Relaxed structures from a DFT study of the reaction Si2H6* → 2 SiH3* on Ni/Si-terminated NiSi(111) precovered with 8.6 CO per nm²

They can include metastable forms and reference structures, such as a clean host or a free molecule. Learned potentials proposed many of the starting structures, and made any amorphous part.

A slab (C10Ni42O10Si48), relaxed in rev-vdW-DF2 with the first 51 atoms held:
110
Lattice="12.2077 0 0 -3.6401 9.4845 0 0 0 27.5" pbc="T T F"
Si 10.925 0.632 6
Si 5.643 3.794 6
Si 0.36 6.955 6
Ni 10.224 2.833 6.214
Ni 4.942 5.995 6.214
Ni -0.341 9.156 6.214
Si 5.426 0.475 6.349
Si 0.144 3.637 6.349
Si 7.069 6.798 6.349
Si 1.746 1.488 6.425
Si 8.671 4.65 6.425
Si 3.389 7.811 6.425
Ni 3.874 2.291 6.56
Ni -1.409 5.453 6.56
Ni 5.516 8.614 6.56
Si 8.455 1.331 6.774
Si 3.172 4.492 6.774
Si -2.11 7.654 6.774
Ni 6.365 2.25 7.511
Ni 1.083 5.412 7.511
Ni 8.008 8.573 7.511
Ni -0.119 1.743 7.78
Ni 6.806 4.905 7.78
Ni 1.523 8.066 7.78
Si 9.998 2.662 8.517
Si 4.716 5.824 8.517
Si -0.567 8.985 8.517
Ni 2.372 1.702 8.731
Ni 9.297 4.863 8.731
Ni 4.015 8.025 8.731
Si 6.102 0.357 8.942
Si 4.499 2.505 8.866
Si 0.82 3.518 8.942
Si -0.783 5.667 8.866
Si 7.745 6.68 8.942
Si 6.142 8.828 8.866
Ni 8.229 1.16 9.077
Ni 2.947 4.321 9.077
Ni -2.336 7.483 9.077
Si 0.603 0.2 9.291
Si 7.528 3.361 9.291
Si 2.246 6.522 9.291
Ni 10.721 1.119 10.028
Ni 5.438 4.28 10.028
Ni 0.156 7.441 10.028
Ni 4.236 0.612 10.296
Ni -1.046 3.773 10.296
Ni 5.879 6.934 10.296
Si 2.147 1.531 11.033
Si 9.072 4.692 11.033
Si 3.789 7.854 11.033
Ni 8.359 6.871 11.196
Ni 6.698 0.589 11.281
Si 8.852 1.381 11.346
Ni 1.404 3.741 11.284
Si 5.225 2.425 11.439
Si 3.575 4.558 11.367
Si -1.712 7.672 11.401
Si 6.877 8.707 11.432
Si -0.11 5.529 11.542
Ni 7.335 3.208 11.633
Ni 2.014 6.318 11.582
Ni -3.237 9.476 11.656
Si -0.293 2.215 11.755
Si 1.321 8.554 11.838
Si 6.546 5.424 11.873
Ni 9.764 3.109 12.539
Ni 3.315 2.637 12.628
Ni 4.992 8.938 12.622
Ni -0.76 9.473 12.591
Ni 4.371 6.307 12.729
Ni -1.992 5.712 12.877
Si 8.2 6.656 13.508
Si 6.528 0.372 13.614
Si 1.19 3.429 13.747
Ni 6.007 2.637 13.828
Si 9.554 1.18 13.888
Si 8.071 3.917 13.877
Si 4.285 4.302 13.912
Si 2.471 6.738 13.936
Si -1.026 7.524 13.898
Ni 7.499 8.86 13.886
Si 1.068 0.43 13.979
Ni -0.558 1.966 13.977
Ni 0.37 5.666 14.045
Si 3.993 1.268 14.234
Ni 6.279 5.408 14.294
Si 5.517 7.583 14.283
Ni 1.096 8.568 14.255
Si -1.338 4.056 14.364
C 8.112 0.134 14.545
C 2.857 3.258 14.585
C -1.931 8.541 15.311
O 3.212 2.182 15.458
C 9.308 4.137 15.55
O 4.72 8.565 15.465
C 6.36 2.421 15.564
C 2.957 6.346 15.717
C 7.47 8.836 15.673
C 0.242 5.623 15.835
C 1.162 8.701 16.042
C 6.284 5.512 16.087
O -1.917 8.454 16.503
O 6.52 2.256 16.692
O 9.035 4.339 16.687
O 3.225 6.155 16.819
O 7.472 8.829 16.822
O 0.183 5.583 16.985
O 6.262 5.596 17.23
O 1.3 8.82 17.175
